{"formula": "gaseous HfMeF3⁻", "case": "doublet, anion of: trifluoro(methyl)hafnium", "xc": "ωB97X-D3(BJ)", "unpaired spin population on each fluorine from Hirshfeld analysis": 0.02}
{"formula": "Ru", "sg": "P6_3/mmc", "case": "Sc substituting for Ru at the (10-11) coherent twin boundary", "xc": "PBEsol on r2SCAN geometries", "remark": "not checked against measurements; the reference site may not be converged", "E_seg at the tighter in-plane site of the fault, negative for binding [eV]": 0.115, "segregation energy at the lowest-energy site near the fault (negative = bound) [eV]": -0.467}
{"formula": "interstitial B in a stack of orthorhombic Hf0.5Zr0.5O2 between TiN(111) electrodes with 5.6 more O per nm²", "case": "1.6 Å from the electrode's outer plane at interface 1, 6.3×10¹³ per cm²", "xc": "LAK", "remark": "one site in one model; the defect moves or rebonds away from this site; another form of the defect shifts it differently; the oxide holds a little charge at the Fermi level; only its sign was checked against measurements", "shift of the metal/oxide barrier for electrons (positive toward higher effective work function) [eV]": 0.13}
{"formula": "the gas-phase reaction Zn(C2H5)F → Zn(C2H5) + F", "xc": "a collision-limit estimate on ωB97M-V//PBE0-D3(BJ) with Lindemann falloff", "remark": "not checked against measurements", "log10 of an upper bound on the rate constant in s⁻¹ at 300 °C, in 100 Pa of N2": -31.3}
{"formula": "gaseous Ti(OiPr)2⁻", "case": "doublet, anion of: diisopropoxotitanium", "xc": "PBE0-D3(BJ)//ωB97X-D3(BJ)", "relative electronic energy of the quartet state (doublet = 0) [eV]": 0.37}
{"formula": "gas-phase reaction AlH2(MeCp) → AlH + cyclo[C(CH3)CHCH2CHCH]", "xc": "CCSD(T)//PBE0-D3(BJ)", "remark": "the same calculation in ωB97M-V missed its lab check on main-group barriers; a bond opens before this saddle, over an unknown barrier", "enthalpy of activation at 298 K for a single step [kJ mol⁻¹]": 209.5}
{"formula": "amorphous In-Ga oxide (In:Ga = 3:1)", "case": "O atom (bonded to 1 In and 2 Ga; 2.87 Å from the defect) at interstitial H (charge +1; as a hydroxyl; nearest metals In at 2.8 Å, Ga at 2.9 Å, In at 2.9 Å, In at 3.1 Å and In at 3.1 Å)", "xc": "HSE06 on r2SCAN geometries", "remark": "such values missed their lab check; a learned potential made the glass; includes a lasting rearrangement of the glass", "¹⁷O C_Q [MHz]": 5.90}
{"formula": "trigonal Te", "sg": "P3_121", "case": "C at a substitutional site (C_Te)", "xc": "DD-RSH-CAM", "remark": "an unsure finite-size correction; a charge may not be stable; spin-orbit coupling matters here, and is left out; this method missed its lab check", "acceptor ionization energy (0/-) [eV]": 0.11, "E_CBM - E(0/-) [eV]": 0.33, "E(-/2-) - E_VBM [eV]": 0.23, "E_CBM - E(-/2-) [eV]": 0.21}
{"formula": "hydroxyl-covered MgO(111) bearing 13.1 bridge-bonded OH per nm²", "case": "C atom (in C5H5Mg; bonded to H, 2 C and Mg; one of 5 alike) of the adsorbed product of the step O-H* + MgCp2 → O-Mg(C5H5)* + CpH, coverage 1.09 per nm²", "xc": "PBEsol ΔSCF on r2SCAN+rVV10 geometries", "remark": "its lab check passed, but had no case like this; the product may have lower forms", "binding energy Eb of the carbon 1s level with respect to the vacuum level of the surface without adsorbates (calibrated to one measured line) [eV]": 287.46}
{"formula": "reaction CH3C* → CH3* + C* on Sc/Si-terminated ScSi(010) (axes c < a < b)", "xc": "rev-vdW-DF2", "length of the breaking C-C bond at the TS [angstrom]": 2.22, "magnitude of the imaginary vibrational wavenumber at the saddle point, slab kept rigid [cm-1]": 432, "Q_ads^TS (Bader, net) [e]": -2.20, "ZPVE correction to the forward barrier height [eV]": -0.11}
{"formula": "Na2Li5Sn4", "sg": "R-3m", "case": "r2SCAN structure", "xc": "r2SCAN + SOC + Boltzmann transport with a constant mean free path", "remark": "the same calculation in r2SCAN missed its lab check; so anisotropic that a polycrystal's value can lie far from the mean; numerically unsure, as it hardly conducts in one direction", "low-field Hall coefficient R0 for H ∥ a at T = 295 K [×10⁻¹⁰ m³/C]": -0.862, "weak-field ordinary Hall constant at 295 K for a c-axis field (positive if hole-like) [×10⁻¹⁰ m³/C]": -5.37, "orientation-averaged normal Hall coefficient at 295 K (low field, negative for n-type conduction) [×10⁻¹⁰ m³/C]": -2.37}
{"formula": "sapphire (Al2O3)", "case": "complex of N replacing O and N replacing O (N_O–N_O), charge -1, spin 1/2, about C1 symmetry, nucleus: Al with 2 N at 1.84 to 1.99 Å and 4 O at 1.87 to 2.09 Å, 1.99 Å from the atom with the most spin", "xc": "hybrid DFT (HSE06)", "Voronoi atomic spin population ρ [electrons]": 0.000, "net s-electron spin within the atom's projector augmented-wave sphere [electrons]": -0.003, "integrated d spin density inside the atomic PAW sphere [electrons]": 0.004}
{"formula": "polar orthorhombic Hf0.5Zr0.5O2 (space group Pca2₁)", "case": "(111) film at +1% biaxial strain, one quasi-random Hf16Zr16O64 cell, uniform polarization reversal with oxygen crossing the cation planes, through Pbcm", "xc": "DFT (LDA)", "remark": "not checked against measurements", "ferroelectric switching barrier [meV per formula unit]": 161.3, "½ΔP on switching, c-axis component [μC/cm²]": 68.0}
{"formula": "Ta atom inserted into amorphous W4N", "case": "relaxed from the largest voids, mean over sites", "xc": "PBEsol on r2SCAN geometries", "remark": "not checked against measurements; a learned potential made the glass", "solution energy relative to bulk Ta [eV]": 0.18}
{"formula": "wurtzite GaN with B on 8.33% of the cation sites", "case": "(0001) film at +1% biaxial strain, one quasi-random Ga44B4N48 cell", "xc": "DFT-PBEsol", "remark": "not checked against measurements", "k_t² [%]": 1.5}
{"formula": "near-interface Si dangling bond backed by three N, Si3N4 on the polar faces of Al0.25Ga0.75N", "case": "1.0 Å into the amorphous Si3N4 from interface 2, the N face, (000-1), of Al0.25Ga0.75N against Si3N4, total charge 0, reaction: Si-H → bare Si + H on a nearby anion", "xc": "DFT (r2SCAN)", "remark": "one path at one site in one model; a route with other bond changes is lower; not checked against measurements", "forward activation energy [eV]": 2.80, "energy of the transition state relative to the final state [eV]": 1.20}
{"formula": "Al", "sg": "Fm-3m", "case": "Be at a substitutional site (Be_Al)", "xc": "RPBE + defect scattering theory", "specific residual resistivity (dilute limit) [μΩ cm per at.%]": 0.161}
{"formula": "elementary step Al(CH3)2F* + * → Al(CH3)F* + CH3* on W(110)", "xc": "harmonic transition-state theory on optB88-vdW//rev-vdW-DF2", "remark": "the same calculation in rev-vdW-DF2 missed its lab check on barriers; no saddle, as the path falls straight to the products", "base-10 logarithm of the per-site reverse rate constant in s⁻¹ at 300 °C and unit coverages": 8.2, "log10 of the reactive uptake coefficient per gas-surface collision at T = 300 °C": 0.0}
{"formula": "rock salt Al0.83Sc0.17N with Gd on 16.7% of the cation sites", "case": "stress-free, one quasi-random Al32Sc8Gd8N48 cell", "xc": "DFT (r2SCAN)", "remark": "not checked against measurements", "unit-cell parameter a [angstrom]": 4.346}
{"formula": "CaSi", "sg": "Cmcm", "case": "Ca antisite on the Si site (Ca_Si)", "xc": "PBEsol + dilute-defect thermodynamics with r2SCAN vibrations", "remark": "not checked against measurements", "log10 ceq (per lattice site) at 400 °C, stoichiometric composition": -24.5, "log10 of the equilibrium defect concentration per lattice site at 400 °C with 0.2 at.% excess Ca": -6.7, "log10 of the equilibrium defect concentration per lattice site at 400 °C with 0.2 at.% excess Si": -34.6}
{"formula": "isolated neutral Co–Cu diatomic system", "case": "lowest electronic state found, head-on collision, by centre-of-mass energy", "xc": "scalar-relativistic ωB97M-V", "remark": "not checked against measurements", "minimum interatomic separation R_min in a collision at 1000 eV [angstrom]": 0.528, "minimum interatomic separation R_min in a collision at 3000 eV [angstrom]": 0.3771}
{"formula": "gaseous MoOF2⁻", "case": "doublet, anion of: difluorooxomolybdenum", "xc": "PBE0-D3(BJ)//ωB97X-D3(BJ)", "relative electronic energy of the quartet state (doublet = 0) [eV]": 0.24}
{"formula": "AlH3(N(CH3)3) adsorbed on Al-terminated θ-CuAl2(001)", "xc": "detailed balance with unit sticking on r2SCAN+rVV10//rev-vdW-DF2", "remark": "the same calculation in rev-vdW-DF2 missed its lab check on binding energies", "log10 k_des (s⁻¹) at 200 °C": -2.8, "log10 k_des (s⁻¹) at 300 °C": 0.8, "log10 k_des (s⁻¹) at 400 °C": 3.3}
{"formula": "reaction AlH(EtCp)* → Al(EtCp)* + H* on Al/Co-terminated CoAl(110)", "xc": "harmonic transition-state theory on optB88-vdW//rev-vdW-DF2", "remark": "the same calculation in rev-vdW-DF2 missed its lab check on barriers", "log10 of the forward rate coefficient in s⁻¹ at 200 °C": 12.8, "log10 of the forward rate coefficient in s⁻¹ at 300 °C": 12.8, "log10 of the forward rate coefficient in s⁻¹ at 400 °C": 12.9, "base-10 logarithm of the per-site reverse rate constant in s⁻¹ at 300 °C and unit coverages": 4.8}